DFT results

compound & symmetry & theory & hyperbolic spectral bandwidth Δ(ħω) [eV] & average interband dielectric loss factor ε″ over the 800–2500 nm band \\
\hline
MgIn6Ga & P4/mmm & r2SCAN meta-GGA & 0.00 & 101 \\
Zr₂As & I4/mmm & r2SCAN meta-GGA & 0.00 & 37 \\
Ag5ZnGa2 & Immm & r2SCAN meta-GGA & 0.00 & 46 \\
ordered Ba₀.₅Sr₀.₅Zn & P4/mmm & r2SCAN meta-GGA & 0.00 & 28 \\
Y₂RhCu₃Ge₄ & P4̄m2 & r2SCAN meta-GGA & 0.00 & 34 \\
RhPtAuIn & Pmmm & r2SCAN meta-GGA & 0.00 & 29 \\
Zr4PtAu & P4/mcc & r2SCAN meta-GGA & 0.00 & 59 \\
Hf₃Zn₅ & Cmcm & r2SCAN meta-GGA & 0.00 & 42 \\
VNiRh6 & I4/mmm & r2SCAN meta-GGA & 0.00 & 100 \\
Y₄Cu₂AgAl & R3̄m & r2SCAN meta-GGA & 0.00 & 27 \\
YZrRh & Pmmn & r2SCAN meta-GGA & 0.00 & 35 \\
V₂Ni₈Ge & C2/m & r2SCAN meta-GGA & 0.00 & 58 \\
LaRh2AsP & P4/nmm & r2SCAN meta-GGA & 0.00 & 27 \\
BaCa₂Ga₂ & I4/mmm & r2SCAN meta-GGA & 0.00 & 23 \\
Ba₂Au₄Zn₃In & P4̄m2 & r2SCAN meta-GGA & 0.00 & 41 \\
Ca4Au3Bi & I4/mmm & r2SCAN meta-GGA & 0.00 & 17 \\
Y2RuPd & P4/mmm & r2SCAN meta-GGA & 0.00 & 42 \\
HgSb₂ & I4₁/amd & r²SCAN+rVV10 & 0.00 & 68 \\
Ga₆Al₇ & C2/m & r2SCAN meta-GGA & 0.00 & 108 \\
Rh5Ir2Pt & I4/mmm & r2SCAN meta-GGA & 0.00 & 77 \\
CaLaCu & I4mm & r²SCAN+rVV10 & 0.00 & 36 \\
Ba₂NiSbN & P4/mmm & r²SCAN+rVV10 & 1.85 & 3.2 \\
La₃IrAu & Cmcm & r2SCAN meta-GGA & 0.00 & 42 \\
HfNiPtCu & I4̄m2 & r2SCAN meta-GGA & 0.07 & 15 \\
La4Pd10In21 & C2/m & r2SCAN meta-GGA & 0.00 & 44 \\
LiSn₂SbTe₄ & P2/m & r²SCAN+rVV10 & 0.00 & 52 \\
LaCu₉Zn₂ & I4₁/amd & r2SCAN meta-GGA & 0.00 & 59 \\
PdInGa₂ & Cmcm & r2SCAN meta-GGA & 0.00 & 53 \\
EuNi12B6 & R-3m & r2SCAN meta-GGA & 0.00 & 44 \\
SrYPt₁₀ & Pmmm & r2SCAN meta-GGA & 0.00 & 49 \\
BaAgIn₂Pb & I4mm & r2SCAN meta-GGA & 0.00 & 29 \\
Y₂IrPt₃Ga₄ & P4̄m2 & r2SCAN meta-GGA & 0.00 & 37 \\